We ran r2SCAN+rVV10 with HSE06 band edges on a Cu-on-Ge substitution in cristobalite-like germanium diselenide [I-42d] (remark: less sure for a partly filled d or f shell; a charge may not be stable; this method missed its lab check) and found that its charge-state transition level (2+/0) referenced to the VBM is 0.25 eV and its charge-state transition level (2+/0) under the CBM is 2.13 eV.
When an Au-on-Ti substitution in tetragonal strontium titanate (spin magnetic moments of 0 and 1 μB in charge states -1 and -2, respectively) is calculated with hybrid DFT (HSE06) (remark: one charge is never the lowest (negative U); depends on the cell's size; may include a distortion of the host itself), the charge-state transition level (-/2-) referenced to the VBM is 2.51 eV and the charge-state transition level (-/2-) under the CBM is 0.84 eV.
When a Ni-on-Ga substitution in cubic Ga<sub>7</sub>AlAs<sub>8</sub> [F-43m] (ordered alloy, Wyckoff position 4a, coordinated by 4 As at an average distance of 2.46 Å) is calculated with r2SCAN with HSE06 band edges (remark: spin-orbit coupling matters here, and is left out; less sure for a partly filled d or f shell; a charge may not be stable; this method missed its lab check), the charge-state transition level (-/2-) referenced to the VBM is 1.29 eV and the charge-state transition level (-/2-) under the CBM is 0.19 eV.
We ran DD-r2SCAN on C on Ge's site next to C on Ge's site in diamond-cubic Ge [Fd-3m] (net spin 0 μB at charge 0 and 1 μB at charge -1) (remark: the pair isn't bound at some charges) and found that its charge-state transition level (0/-) referenced to the VBM is 0.36 eV and its charge-state transition level (0/-) under the CBM is 0.34 eV.
When Y on Zr's site next to a vacancy of O in ZrSiO4 [I41/amd] (in its lowest form at each charge) is calculated with DFT (r2SCAN) (remark: not checked against measurements), the charge-state transition level (+/-) referenced to the VBM is 2.77 eV, the pressure coefficient of the energy separation from the VBM up to the (+1/-1) level is -10 meV/GPa and the pressure coefficient of the depth of the (+1/-1) charge transition level below the conduction band edge is 38 meV/GPa.
When a Si-on-O substitution in rutile germanium dioxide is calculated with DD-RSH-CAM (remark: an unsure finite-size correction; the host's gap may be too wide), the charge-state transition level (6+/4+) referenced to the VBM is 2.68 eV and the charge-state transition level (6+/4+) under the CBM is 2.51 eV.
When an interstitial Cr atom in rhombohedral indium monoselenide is calculated with r2SCAN+rVV10 with HSE06 band edges (remark: a lower state may be missing; less sure for a partly filled d or f shell; a charge may not be stable), the charge-state transition level (2+/+) referenced to the VBM is 0.23 eV and the charge-state transition level (2+/+) under the CBM is 0.93 eV.
When interstitial Au in zinc-blende GaAs [F-43m] (net spin 1 μB at charge 0 and 0 μB at charge -1, in a metastable form at charge -1) is calculated with HISS (remark: one charge is never the lowest (negative U); this method missed its lab check), the charge-state transition level (0/-) referenced to the VBM is 1.29 eV and the charge-state transition level (0/-) under the CBM is 0.42 eV.